Computed values

Within r2SCAN + Boltzmann transport with a constant mean free path, BaZnGe [No. 194] (r2SCAN structure) (remark: not checked against measurements) is found to have a Δρ$_{⊥}$/ρ$_{0}$ (orbital, averaged over three axes, Bλ = 100 T·nm) of 1.6 %, a Δρ$_{⊥}$/ρ$_{0}$ (orbital, averaged over three axes, Bλ = 1000 T·nm) of 69 %, a longitudinal orbital MR ratio [ρ(B) − ρ(0)]/ρ(0) at Bℓ = 100 T nm, three-axis mean of 0.14 % and a longitudinal orbital MR ratio [ρ(B) − ρ(0)]/ρ(0) at Bℓ = 1000 T nm, three-axis mean of 3.7 %. Within LAK + Boltzmann transport with a constant mean free path, La$_{2}$InSi$_{2}$ [No. 55] (r2SCAN structure, axes c < a < b) (remark: not checked against measurements) is found to have a Δρ$_{⊥}$/ρ$_{0}$ (orbital, averaged over three axes, Bλ = 100 T·nm) of 2.5 %, a Δρ$_{⊥}$/ρ$_{0}$ (orbital, averaged over three axes, Bλ = 1000 T·nm) of 47 %, a longitudinal orbital MR ratio [ρ(B) − ρ(0)]/ρ(0) at Bℓ = 100 T nm, three-axis mean of 1.2 % and a longitudinal orbital MR ratio [ρ(B) − ρ(0)]/ρ(0) at Bℓ = 1000 T nm, three-axis mean of 20 %. filled skutterudite LaOs$_{4}$P$_{12}$ [No. 204] (r2SCAN structure) was studied in HSE06 + Boltzmann transport with a constant mean free path (remark: not checked against measurements), where its Δρ$_{⊥}$/ρ$_{0}$ (orbital, averaged over three axes, Bλ = 100 T·nm) equals 0.73 %, its Δρ$_{⊥}$/ρ$_{0}$ (orbital, averaged over three axes, Bλ = 1000 T·nm) equals 29 %, its longitudinal orbital MR ratio [ρ(B) − ρ(0)]/ρ(0) at Bℓ = 100 T nm, three-axis mean equals 0.43 % and its longitudinal orbital MR ratio [ρ(B) − ρ(0)]/ρ(0) at Bℓ = 1000 T nm, three-axis mean equals 19 %. antiperovskite La$_{3}$AlC (r2SCAN structure) was studied in LAK + Boltzmann transport with a constant mean free path (remark: not checked against measurements), where its Δρ$_{⊥}$/ρ$_{0}$ (orbital, averaged over three axes, Bλ = 100 T·nm) equals 6.8 %, its Δρ$_{⊥}$/ρ$_{0}$ (orbital, averaged over three axes, Bλ = 1000 T·nm) equals 120 %, its longitudinal orbital MR ratio [ρ(B) − ρ(0)]/ρ(0) at Bℓ = 100 T nm, three-axis mean equals 3.8 % and its longitudinal orbital MR ratio [ρ(B) − ρ(0)]/ρ(0) at Bℓ = 1000 T nm, three-axis mean equals 28 %.